First-principles data

formula & symmetry & system & theory & remark & net magnetic moment μ [Bohr magnetons per atom] & measured \\
\hline
CoTi & P-3m1 & - & PBE & - & 0.70 & - \\
ThFe$_2$ & Fd-3m & at 6 GPa & r2SCAN & - & 1.19 & - \\
Pb2ZrRuO6 & R3m & at 8 GPa & r2SCAN & - & 0.20 & - \\
Cr$_2$S$_3$ & R-3 & - & B3LYP & - & 0.00 & - \\
Sr$_2$CeWS$_6$ & P4/mmm & at 8 GPa & PBE & doubtful & 0.00 & - \\
half-Heusler GdPtSb & - & - & PBE0 & - & 2.33 & - \\
Mn$_2$PtPd & P4/mmm & - & r2SCAN & not the ground state & 2.29 & - \\
CuMnAs & Pmm2 & -0.5% biaxial strain in the (001) plane & PBEsol & - & 0.94 & - \\
ordered Ta$_{0.75}$Nb$_{0.25}$Co$_2$ & R3m & (0001) in-plane biaxial strain of +3% & r2SCAN+rVV10 & - & 1.05 & - \\
Mn3SnO & P-4m2 & - & HSE06 & - & 0.00 & - \\
NiCoIn & P6$_3$/mmc & at 16 GPa & revPBE & doubtful & 0.19 & - \\
fcc Co & - & - & PBE & - & 1.66 & saturation moment per atom 1.7 μB (close-packed cubic) \\
VNI & Cmmm & at 6 GPa & PBE & - & 0.18 & - \\
Fe$_5$Co$_3$Pt$_2$ & P4/mmm & - & PBE & - & 2.03 & - \\
TaCrN$_2$ & P-6 & - & PW91 & - & 0.32 & - \\
LaFe$_3$Si$_2$ & P6/mmm & FM state & r2SCAN & - & 0.89 & - \\
TiVS$_4$ & P-3m1 & - & PBE & - & 0.12 & - \\
Co$_2$InCrO$_5$ & P6$_3$/mmc & - & r2SCAN & - & 0.00 & - \\
ilmenite-type MnSnO3 & R-3 & - & PBEsol & not the ground state & 1.00 & - \\
CoFe & Pm-3m & +3% uniaxial strain along [111], other dimensions held & RPBE & - & 2.29 & unstrained CoFe (Pm-3m): saturation moment per atom 2.5 μB (0 K) \\
MnRuCo$_2$Pt$_2$Ni$_2$ & P4/mmm & (001) in-plane biaxial strain of -3.6% & PBE & - & 1.05 & - \\
WTiV$_2$O$_8$ & C2/m & - & PBE & - & 0.31 & - \\
Fe$_2$CoNi & Cmmm & - & PBEsol & - & 1.83 & - \\
Fe$_2$CoPtNi$_4$ & Pmmm & - & PW91 & - & 1.28 & - \\